DFT results

| Compound | Space group | Method | Remark | Energy of mixing from SrAu2SnSe4 and SrAu2SnS4 in the I222 structure [meV/atom] |
|---|---|---|---|---|
| SrAu2SnSeS3 | P1 | DFT-HSE06 | doubtful: it includes the strain energy of another functional's geometry | -0.304 |